r2SCAN gives the (001) facet of O6SbSmSr2 (space group P2_1/c, no. 14) (top layer O, then 2 Sr, from the bulk band edges) (remark: 4f levels left out) an ionization potential of 4.6 eV. r2SCAN+rVV10 with HSE06 band edges predicts that a missing lithium atom (v_Li) in C20H44Li2N4 (space group P-1, no. 2) has a zero phonon line (electron capture at charge 0) of 2.70 eV, a relaxation energy (electron capture at charge 0) of 0.25 eV, a mean phonon energy (electron capture at charge 0) of 118 meV, a classical barrier to nonradiative capture (electron capture at charge 0) of 5.98 eV, an emission peak if radiative (electron capture at charge 0) of 2.45 eV and an emission width at 300 K (electron capture at charge 0) of 0.41 eV. r2SCAN with HSE06 band edges gives F on O's site in Ag2W2O7 (space group P-1) (site 2i at 0.17 0.51 0.7) (remark: further charges may be stable) an emission width at 300 K (hole capture at charge 0) of 0.52 eV. r2SCAN gives the (110) facet of malayaite (CaO5SiSn) (top layer O, then CaSiO, from the bulk band edges) an ionization potential of 7.7 eV. r2SCAN predicts that the (101) facet of Ni2P2Zr (space group I4/mmm, no. 139) (top layer P, then Ni) has a surface energy of 1.3 J/m². r2SCAN gives C3CrSc2 (space group Pbam, no. 55) an energy of formation of -0.5 eV per atom. r2SCAN with HSE06 band edges gives a missing nitrogen atom (v_N) in Ba4MgN6Si2 (space group Fddd, no. 70) (32h site at (0.09, 0.37, 0.44)) (remark: further charges may be stable) a unpaired electrons (charge +3) of 0.00, a unpaired electrons (charge +2) of 1 and a unpaired electrons (charge +1) of 0.00. r2SCAN predicts that Y in dilute solid solution in AlHf3N (space group Cmcm, no. 63) (remark: it replaces Hf) has a heat of solution at saturation of 0.71 eV and a change of volume of 7.2 Å³ per solute atom.